Calculated properties

DD-PBE0 on HSE06 geometries run on diamond cubic Si (Fd-3m), Pt on Si's site next to interstitial Li, charge -1, spin 1, about Cs symmetry, nucleus: Pt with 4 Si at 2.32 to 2.35 Å and 1 Li at 2.45 Å, part of the defect and with the most spin (remark: transition-metal guests' couplings missed their lab check; the ground state is unsure; sensitive to the k-mesh; much of the isotropic part may be the PAW potential's error; rough, as it's sensitive to the k-mesh; the orbital term is left out, and may be large) finished: isotropic hyperfine interaction a_iso with platinum-195 = 2.66 MHz
r²SCAN on HSE06 geometries run on HfZrO4 (Pc), Pt on Hf's site, polar orthorhombic phase, Hf and Zr in alternate (001) planes, charge -3, spin 1/2, about C1 symmetry, nucleus: Pt with 3 O at 2.00 to 2.26 Å, 1 Zr at 2.77 Å and 1 Hf at 2.94 Å, part of the defect and with the most spin (remark: transition-metal guests' couplings missed their lab check; this charge is never the stable one; much of the isotropic part may be the PAW potential's error; the orbital term is left out, and may be large; in a test radical the isotropic part was over 25% off the all-electron value) finished: isotropic hyperfine interaction a_iso with platinum-195 = 3472 MHz
HSE06 hybrid DFT run on 4H-silicon carbide, Pt dopant on a Si site, 4H polytype, charge 0, spin 1, on the hexagonal site of Si, about Cs symmetry, nucleus: Pt with 4 C at 2.03 to 2.09 Å, part of the defect and with the most spin (remark: transition-metal guests' couplings missed their lab check; the ground state is unsure; much of the isotropic part may be the PAW potential's error; the orbital term is left out, and may be large) finished: isotropic hyperfine interaction a_iso with platinum-195 = -554 MHz